{"formula": "tetragonal rubidium aluminate", "sg": "I-42d, #122", "xc": "r²SCAN", "mass per unit volume [g/cm³]": 3.88, "energy relative to the most stable decomposition products [meV/atom]": -160, "cohesive energy of the solid [eV/atom]": 5.29}
{"formula": "tetragonal Ir2SiB2", "sg": "I4/mmm, #139", "case": "(105) surface plane", "xc": "GGA-PBE", "surface formation energy [J m⁻²]": 1.3}
{"formula": "orthorhombic Cs2HfO3", "sg": "Cmce, #64", "xc": "HSE", "calculated band-gap energy [eV]": 4.8}
{"formula": "NaSrMgAg", "sg": "P4/nmm", "xc": "r²SCAN", "V/N [Å³/atom]": 31}